First-principles data

crystal & space group & system & method & remark & result & experiment \\
\hline
Zr-Mn-Os compound Zr3MnOs2 & P4/mmm, No. 123 & - & r2SCAN & - & density 10.98 g cm⁻³; energy above the convex hull of competing phases 50 meV atom⁻¹; E_coh 6.50 eV per atom; electronic DOS g(E_F) 0.66 per eV per atom & - \\
barium manganese oxide Ba3Mn4O9 & P-6m2, No. 187 & - & r²SCAN+U & the magnetic order is undecided & largest atom-resolved magnetic moment 4.27 Bohr magnetons; saturation magnetic polarisation J_s 0.33 T; ferromagnetic stabilization energy relative to the lowest competing magnetic order -61 meV per magnetic atom & - \\
titanium manganese iron silicide TiMnFe4Si2 & R-3m, No. 166 & - & PBE & - & net magnetic moment μ 0.38 μ_B/atom & - \\
β-H3RbSi & - & - & r2SCAN & - & atomic volume 18.3 Å³ per atom & - \\
NaBa4Sb3O12 & Im-3m & - & PBE & - & net magnetic moment μ 0.00 μ_B/atom & - \\
orthorhombic CaHfO3 & Pnma & - & PBEsol, fully quasi-harmonic & - & full-QHA α_V/3 at 300 K (PBEsol) 8.6 10⁻⁶/K & linear thermal expansion coefficient 7.28 10⁻⁶/K (298 to 1273 K) \\
BeZrN2 & I-42d & - & r2SCAN & - & formation enthalpy -1.25 eV per atom & - \\
lutetium manganese antimonide LuMn5Sb6 & R-3, No. 148 & - & r2SCAN & - & largest atom-resolved magnetic moment 4.13 Bohr magnetons; saturation magnetic polarisation J_s 0.81 T; absolute spin polarisation at the Fermi level 34 %; ferromagnetic stabilization energy relative to the lowest competing magnetic order 81 meV per magnetic atom & - \\
Li2FeN2 & Ibam & - & r²SCAN linear response & - & linear-response magnon bandwidth W 314 meV; Curie-Weiss temperature from linear response -1948 K; spin-wave velocity (linear response) 117.1 km/s & - \\
CaCoGe & P4/nmm & - & r2SCAN & - & largest atom-resolved magnetic moment 1.29 Bohr magnetons; saturation magnetic polarisation J_s 0.00 T; absolute spin polarisation at the Fermi level 0.0 %; ferromagnetic stabilization energy relative to the lowest competing magnetic order -94 meV per magnetic atom & - \\
yttrium bismuth telluride YBiTe3 & P3m1, No. 156 & - & r2SCAN & - & electronic contribution to the dielectric constant from r2SCAN 12.68 & - \\
titanium palladium phosphide TiPdP8 & P-31c, No. 163 & - & r2SCAN & - & rigidity modulus 81.6 GPa; Young's modulus E 189 GPa & - \\
OH2I2 & C2/m & no spin & r²SCAN+D4 & - & calculated minimum direct band gap 1.89 eV & - \\
lithium molybdenum sulfide Li2Mo3S4 & P1, No. 1 & - & PBE & - & formation enthalpy -0.95 eV per atom & - \\
La2SnTe3 & P-4m2 & - & PBEsol & - & net magnetic moment μ 0.00 μ_B/atom & - \\
NaSbSe2 & Cc, No. 9 & - & HSE06 & - & calculated minimum direct band gap 1.46 eV & NaSbSe2 (Fm-3m): band gap 1.3 eV (298 K, approximate) \\
thallium cadmium fluoride Tl2CdF4 & I4/mmm, No. 139 & - & r²SCAN+rVV10 & - & formation enthalpy -2.14 eV per atom & - \\
Th-Fe-Co compound Th2Fe2Co15 & R-3m, No. 166 & - & r2SCAN & - & formation enthalpy -0.07 eV per atom & - \\
I2PSr2 & C2/m, No. 12 & start: r²SCAN & G0W0 from r²SCAN & - & smallest direct quasiparticle gap from G0W0 on top of r2SCAN 2.43 eV; G₀W₀/r²SCAN gap difference E_g(direct) − E_g(fundamental) 0.04 eV & - \\
manganese vanadium oxide Mn2VO4 & C2/c, No. 15 & - & r²SCAN+U & - & density 4.78 g cm⁻³; energy above the convex hull of competing phases 5 meV atom⁻¹ & - \\
GeHf2O6 & P321, No. 150 & - & HSE06 & - & atomic volume 11.3 Å³ per atom & - \\
TiTa2V6 & P-3m1 & - & PBE & - & net magnetic moment μ 0.00 μ_B/atom & - \\
Na8Zn2Tl3In3 & R3m & - & r2SCAN & - & formation enthalpy -0.15 eV per atom & - \\
lithium bismuth sulfide Li5BiS4 & Aem2, No. 39 & - & r²SCAN+rVV10 & - & formation enthalpy -1.22 eV per atom & - \\